At the transition-state theory on r2SCAN+rVV10 level, the reaction O-H* + SiCl4 → O-SiCl3* + HCl (first ligand exchange) on hydroxylated α-cristobalite SiO2(101) with 4.9 single silanols per nm² (1.63 nm² cell) (remark: this method missed its lab check on barriers) shows a log k (base 10, s⁻¹) referenced to the adsorbed state, T = 300 °C of 3.9 and a log k (base 10, s⁻¹) referenced to the adsorbed state, T = 400 °C of 5.0. At the transition-state theory on ωB97M-V//r2SCAN+rVV10 level, the etch step *Ga + *OH + HF(g) + H2O(g) → *Ga-F + H2O(g) + H2O(g) (HF turning OH into H2O, with H2O as the proton's relay) on OH/H2O-terminated GaN(0001) (3:1 ratio, one ligand on every top Ga) (1.05 nm² cell) (remark: not checked against measurements; a barrierless path may exist; a lower path may exist; other bonds change too; the polar slab has an unscreened field; the products lie above the transition state; the surface is metastable, as it has a lower form) shows a common logarithm of the elementary-step rate constant in s⁻¹ at 25 °C, referenced to the adsorbed state of 3.8, a common logarithm of the elementary-step rate constant in s⁻¹ at 250 °C, referenced to the adsorbed state of 7.8 and a common logarithm of the elementary-step rate constant in s⁻¹ at 600 °C, referenced to the adsorbed state of 9.9. At the transition-state theory on r2SCAN+rVV10 level, the reaction H* + H* → H2(g) (recombinative desorption) at the two atoms of the upper terrace's last dimer (Ge-H and Ge-H) on H-covered Si(001)-2×1 with rebonded SB steps (4.73 nm² cell) (remark: this method missed its lab check on barriers) shows a log10 of k in 1/s for the activated step at a temperature of 400 °C of -1.2, a log10 of k in 1/s for the activated step at a temperature of 600 °C of 2.2, a log10 of k in 1/s for the activated step at a temperature of 800 °C of 4.4 and a log10 of k in 1/s for the activated step at a temperature of 1000 °C of 5.9. At the transition-state theory on rev-vdW-DF2//r2SCAN+rVV10 level, the reaction GeH4(g) → GeH3* + H* (dissociative adsorption) at two bonded surface atoms (bare Si and bare Si) on otherwise H-terminated Si(110) (1.25 nm² cell) (remark: r2SCAN+rVV10 missed its lab check on barriers) shows a log k (base 10, s⁻¹) referenced to the adsorbed state, T = 800 °C of 10.0. According to transition-state theory on RPBE//r2SCAN+rVV10, the reaction PH2C(CH3)3(g) → PHC(CH3)3* + H* (dissociative adsorption; PHC(CH3)3 goes to the In atom and H to the P atom) at two top atoms that surface each other across a trough (bare In and bare P) on pristine (110) facet of InP (1.47 nm² cell) (remark: r2SCAN+rVV10 missed its lab check on barriers) has a decadic logarithm of the unimolecular rate constant (s⁻¹) for reaction of the adsorbed complex at 400 °C of 8.5, a decadic logarithm of the unimolecular rate constant (s⁻¹) for reaction of the adsorbed complex at 550 °C of 9.3 and a decadic logarithm of the unimolecular rate constant (s⁻¹) for reaction of the adsorbed complex at 700 °C of 9.8. According to transition-state theory on HSE06-D3(BJ)//r2SCAN+rVV10 with a ωB97M-V cluster correction, the etch step (*Ge)3GeH + HF(g) + H2O(g) → (*Ge)3GeF + H2(g) + H2O(g) (HF replacing H, with H2O as the proton's relay) on H-terminated Ge(111) (one H per surface Ge atom) (1.25 nm² cell) (remark: r2SCAN+rVV10 missed its lab check on barriers) has a decadic logarithm of the barrier-crossing rate constant in s⁻¹ from the adsorbed state at 25 °C of -16.6, a decadic logarithm of the barrier-crossing rate constant in s⁻¹ from the adsorbed state at 250 °C of -5.0 and a decadic logarithm of the barrier-crossing rate constant in s⁻¹ from the adsorbed state at 600 °C of 1.2. According to transition-state theory on RPBE//r2SCAN+rVV10, the etch step HCl(g) → Cl (on 1 Si) + H (on 1 N) (HCl splitting its H-Cl bond, starting over Si and N) on clean (10-10)-oriented β-Si3N4 surface (1.32 nm² cell) (remark: not checked against measurements; a barrierless path may exist) has a decadic logarithm of the barrier-crossing rate constant in s⁻¹ from the adsorbed state at 25 °C of 10.8 and a decadic logarithm of the barrier-crossing rate constant in s⁻¹ from the adsorbed state at 250 °C of 11.5. According to transition-state theory on ωB97M-V//r2SCAN+rVV10, the reaction O-H* + ZrCp(NMe2)3 → O-Zr(C5H5)(NMe2)2* + HNMe2 (first ligand exchange) on hydroxylated α-Al2O3(0001), with 15.3 bridging OH per nm² (1.37 nm² cell) (remark: r2SCAN+rVV10 missed its lab check on barriers) has a log k (base 10, s⁻¹) referenced to the adsorbed state, T = 100 °C of -1.9, a log k (base 10, s⁻¹) referenced to the adsorbed state, T = 200 °C of 1.2, a log k (base 10, s⁻¹) referenced to the adsorbed state, T = 300 °C of 3.3 and a log k (base 10, s⁻¹) referenced to the adsorbed state, T = 400 °C of 4.7. At the transition-state theory on ωB97M-V//r2SCAN+rVV10 level, the reaction Ru(chd)(CO)3 → Ru(chd)(CO)2* + CO (neutral ligand's displacement; chd = 1,3-cyclohexadiene) on hydroxylated monoclinic HfO2(-111), with 2.3 terminal OH and 2.3 bridging OH per nm² (1.31 nm² cell) (remark: not checked against measurements) shows a log k (base 10, s⁻¹) referenced to the adsorbed state, T = 100 °C of -4.3, a log k (base 10, s⁻¹) referenced to the adsorbed state, T = 200 °C of -0.5, a log k (base 10, s⁻¹) referenced to the adsorbed state, T = 300 °C of 2.0 and a log k (base 10, s⁻¹) referenced to the adsorbed state, T = 400 °C of 3.8. According to transition-state theory on r2SCAN+rVV10, the reaction P (second layer) + Si (top layer) → P (top layer) + Si (second layer) (direct exchange between the top two layers; the two bonded atoms swap places directly, with no adatom or vacancy to help) on clean Si(001)-2×1, strained by +3.0% in its plane (2.51 nm² cell) (remark: not checked against measurements; a bare dimer is flat rather than buckled in some state; on this stretched face a flat dimer may be lower) has a log10 of k in 1/s for the activated step at a temperature of 400 °C of 3.8, a log10 of k in 1/s for the activated step at a temperature of 600 °C of 5.9, a log10 of k in 1/s for the activated step at a temperature of 800 °C of 7.2 and a log10 of k in 1/s for the activated step at a temperature of 1000 °C of 8.0. According to transition-state theory on r2SCAN+rVV10, the etch step *Al + *H → AlH(g) (the Al is an adatom, and takes H from the terrace) on Al(111) bearing 0.9 terrace H per nm² (1.10 nm² cell) (remark: not checked against measurements; the products lie above the transition state; the saddle may be that of another motion) has a log10 of the rate constant of the barrier-crossing step at 25 °C, with k in s⁻¹ of 10.8 and a log10 of the rate constant of the barrier-crossing step at 250 °C, with k in s⁻¹ of 11.9. According to transition-state theory on rev-vdW-DF2//r2SCAN+rVV10, the reaction Pt(MeCp)Me3 → C9H15Pt* + H* (dissociative adsorption) on clean iridium (111) surface (1.02 nm² cell) (remark: r2SCAN+rVV10 missed its lab check on barriers) has a log k (base 10, s⁻¹) referenced to the adsorbed state, T = 100 °C of 5.8, a log k (base 10, s⁻¹) referenced to the adsorbed state, T = 200 °C of 7.3, a log k (base 10, s⁻¹) referenced to the adsorbed state, T = 300 °C of 8.2 and a log k (base 10, s⁻¹) referenced to the adsorbed state, T = 400 °C of 8.9. According to transition-state theory on r2SCAN+rVV10, the etch step *NbOF + *F → NbOF2(g) (the Nb is an adatom, and takes F from the terrace) on Nb(110) bearing 3.3 terrace F per nm² (1.23 nm² cell) (remark: not checked against measurements; a higher saddle may lie on the way; its electronic state is in doubt; the products lie above the transition state) has a log10 of the rate constant of the barrier-crossing step at 25 °C, with k in s⁻¹ of 2.5, a log10 of the rate constant of the barrier-crossing step at 250 °C, with k in s⁻¹ of 7.1 and a log10 of the rate constant of the barrier-crossing step at 600 °C, with k in s⁻¹ of 9.6. At the transition-state theory on RPBE//r2SCAN+rVV10 level, the etch step *Ga + *AsH + HF(g) + HF(g) → *Ga-F + *AsH-H + HF(g) (HF splitting its H-F bond over Ga and AsH, with a second HF as the proton's relay) on GaAs(110), with one OH on each top Ga and one H on each top As (1.35 nm² cell) (remark: not checked against measurements; the products lie above the transition state; the surface is metastable, as it has a lower form) shows a common logarithm of the elementary-step rate constant in s⁻¹ at 25 °C, referenced to the adsorbed state of -25.0, a common logarithm of the elementary-step rate constant in s⁻¹ at 250 °C, referenced to the adsorbed state of -8.6 and a common logarithm of the elementary-step rate constant in s⁻¹ at 600 °C, referenced to the adsorbed state of 0.2. According to transition-state theory on RPBE//r2SCAN+rVV10, the reaction PH3(g) → PH2* + H* (dissociative adsorption) at the two atoms of one dimer (bare Si and bare Si) on clean Si(001)-(2×1) with one Sb atom in the nearest equivalent top-layer site not bonded to the reaction site (2.36 nm² cell) (remark: r2SCAN+rVV10 missed its lab check on barriers; the adsorbed state is at another site) has a log k (base 10, s⁻¹) referenced to the adsorbed state, T = 400 °C of 7.8, a log k (base 10, s⁻¹) referenced to the adsorbed state, T = 600 °C of 8.9, a log k (base 10, s⁻¹) referenced to the adsorbed state, T = 800 °C of 9.6 and a log k (base 10, s⁻¹) referenced to the adsorbed state, T = 1000 °C of 10.0. At the transition-state theory on ωB97M-V//r2SCAN+rVV10 level, the reaction O-W(NtBu)2(NMe2)* + H2O → O-W(NtBu)2(OH)* + HNMe2 (co-reactant's ligand exchange; following O-H* + W(NtBu)2(NMe2)2 → O-W(NtBu)2(NMe2)* + HNMe2; the grafted W is bonded to one O and one OH of the surface) on OH-terminated amorphous InGaZnO4 (6.9 OH/nm²) (1.16 nm² cell) (remark: r2SCAN+rVV10 missed its lab check on barriers; a higher saddle may lie on the way; one patch of a glass that a learned potential made) shows a log k (base 10, s⁻¹) referenced to the adsorbed state, T = 400 °C of 3.8.